- monoclinic NpSeO5 in P21/m, no. 11, isolated sheet, 2 layers thick: PBEsol+U+D4 magnetization M 0.14 μB/atom
- AgCu2AsSe4 in Fmm2: r2SCAN+D3(BJ)-ATM mean atomic volume 22.4 Å³ per atom
- triclinic Cd5HgS2Se4 in P1, no. 1: DFT (PBEsol) mean atomic volume 27.2 Å³ per atom
- LiP in P21/c: DFT (PBEsol) E_f -0.55 eV/atom